Computed values

hydroxylated α-cristobalite SiO₂(101) (single silanols, 4.9 OH/nm²), band of the torsion of OH bonded to Si (one mode per cell) at the reacting site after the step O-HfCl3* + iPrOH → O-HfCl2(OiPr)* + HCl (earlier: HfCl4 binds at O-H and loses Cl as HCl), simulation cell of 1.6 nm² by PBEsol (remark: not checked against measurements; another conformer than in r2SCAN+rVV10; the product may have lower forms) -> IR intensity per cell with the field normal to the surface 4.7 km/mol